DFT results

## orthorhombic In3PAsSb(1 0 0) [Imm2], 6.6 Å thin film
GGA-PBE results
E_vac − E_CBM: 4.41 eV

## rhombohedral Cd2SeTe [R3m], neutral Te antisite on the Se site (Te_Se), 28-atom host supercell, chemical potentials taken from the elemental phases
AM05 results
remark: doubtful: it includes the strain energy of another functional's geometry
E_form: 0.25 eV